Within HSE06 (partly with r2SCAN force constants) + T-matrix and Boltzmann transport, O on C's site in 3C-SiC (space group F-43m) (charge +1, 1 unpaired electron, no free-carrier scattering, 1e20 defects/cm³) (remark: the same calculation in r2SCAN missed its lab check on dopants that give free carriers; the defect's scattering is probably a little low; leaves out scattering by the defect's spin or reorientation) is found to have a lattice thermal conductivity at 300 K (free paths limited by boundaries to 20 nm) of 34.2 W/(m K), a lattice thermal conductivity at 300 K (free paths limited by boundaries to 100 nm) of 84.6 W/(m K) and a lattice thermal conductivity at 300 K (free paths limited by boundaries to 1000 nm) of 150 W/(m K).